DFT results

Crystal; Symmetry; Method; Result
orthorhombic Sr2VN3; Cmcm, no. 63; r²SCAN; "mean Bader effective charge Q_B of Sr 1.49 e; mean Bader effective charge Q_B of V 1.91 e; mean Bader effective charge Q_B of N -1.63 e"
hexagonal Ho5Si3B; P63/mcm, no. 193; r²SCAN; "mean Bader effective charge Q_B of Ho 1.47 e; mean Bader effective charge Q_B of Si -1.90 e; mean Bader effective charge Q_B of B -1.66 e"
monoclinic C12H8N4Nd2O14; C2/c, no. 15; r2SCAN+rVV10; "mean Bader effective charge Q_B of Nd 2.37 e; mean Bader effective charge Q_B of C 1.22 e; mean Bader effective charge Q_B of O -1.28 e; mean Bader effective charge Q_B of N -1.32 e; mean Bader effective charge Q_B of H 0.49 e"
B2 HfRu; -; r²SCAN; "mean Bader effective charge Q_B of Hf 1.58 e; mean Bader effective charge Q_B of Ru -1.58 e"
tetragonal (PCl4)(ICl2); P-421m, no. 113; r2SCAN+rVV10; "mean Bader effective charge Q_B of P 2.90 e; mean Bader effective charge Q_B of I 0.31 e; mean Bader effective charge Q_B of Cl -0.53 e"
tetragonal GdCoC; P42/mmc, no. 131; r²SCAN; "mean Bader effective charge Q_B of Gd 1.68 e; mean Bader effective charge Q_B of Co -0.05 e; mean Bader effective charge Q_B of C -1.63 e"
monoclinic ordered Hf0.5Ti0.5I3; C2/m, no. 12; r2SCAN+U+rVV10; "mean Bader effective charge Q_B of Hf 2.02 e; mean Bader effective charge Q_B of Ti 1.40 e; mean Bader effective charge Q_B of I -0.57 e"
cubic Be3Mn4Ge3O12Se; P-43n, no. 218; r2SCAN+U; "mean Bader effective charge Q_B of Be 1.77 e; mean Bader effective charge Q_B of Mn 1.45 e; mean Bader effective charge Q_B of Ge 2.48 e; mean Bader effective charge Q_B of O -1.44 e; mean Bader effective charge Q_B of Se -1.21 e"
monoclinic Ti2Nb3Si4; P21/c, no. 14; r²SCAN; "mean Bader effective charge Q_B of Ti 1.33 e; mean Bader effective charge Q_B of Nb 0.76 e; mean Bader effective charge Q_B of Si -1.24 e"
hexagonal BaPt4Ga6; P-6m2, no. 187; r²SCAN; "mean Bader effective charge Q_B of Ba 1.27 e; mean Bader effective charge Q_B of Pt -1.18 e; mean Bader effective charge Q_B of Ga 0.58 e"
orthorhombic Cu5Al; Cmmm, no. 65; r²SCAN; "mean Bader effective charge Q_B of Cu -0.33 e; mean Bader effective charge Q_B of Al 1.65 e"
monoclinic Sr2DyNbO6; P21/c, no. 14; r²SCAN; "mean Bader effective charge Q_B of Sr 1.62 e; mean Bader effective charge Q_B of Dy 2.16 e; mean Bader effective charge Q_B of Nb 2.87 e; mean Bader effective charge Q_B of O -1.38 e"
monoclinic C14H42CdN4O16; C2, no. 5; r2SCAN+rVV10; "mean Bader effective charge Q_B of N -1.24 e; mean Bader effective charge Q_B of H 0.35 e; mean Bader effective charge Q_B of Cd 1.34 e; mean Bader effective charge Q_B of C 0.64 e; mean Bader effective charge Q_B of O -1.25 e"
orthorhombic LaCo2BC; Cmcm, no. 63; r²SCAN; "mean Bader effective charge Q_B of La 1.60 e; mean Bader effective charge Q_B of Co 0.11 e; mean Bader effective charge Q_B of B -0.66 e; mean Bader effective charge Q_B of C -1.16 e"
Y4Rh7Si6; Im-3m; r²SCAN; "mean Bader effective charge Q_B of Y 1.77 e; mean Bader effective charge Q_B of Rh -0.98 e; mean Bader effective charge Q_B of Si -0.03 e"
monoclinic TaVGe4; C2/m, no. 12; r²SCAN; "mean Bader effective charge Q_B of Ta 0.99 e; mean Bader effective charge Q_B of V 0.95 e; mean Bader effective charge Q_B of Ge -0.49 e"